formula & case & functional & remark & W 4f7/2 BE shift from W with 6 bonded F neighbors in WF$_{6}$ vapor (WF of the adsorbate-free surface added) [eV] \\
\hline
pristine W(110) & W atom (bonded to 6 F) of intact adsorbed WF6, surface concentration Γ = 0.88 nm⁻² & PBEsol ΔSCF on r2SCAN+rVV10 geometries & not checked against measurements; at best metastable, as a reacted form is lower; less sure for a transition metal in a compound & -6.33 \\